Simulation summary

trigonal WReSe2Te2 (space group No. 156) / DFT (LDA) / DOS within ~0.2 eV of E_F: 0.590 states/eV per atom
SiSn (space group P-3m1) / DFT (LDA) / DOS within ~0.2 eV of E_F: 0.280 states/eV per atom / Voigt–Reuss–Hill shear modulus: 21.58 GPa / E_VRH: 57.59 GPa / c11: 77.45 GPa / c12: 48.10 GPa / c13: 37.50 GPa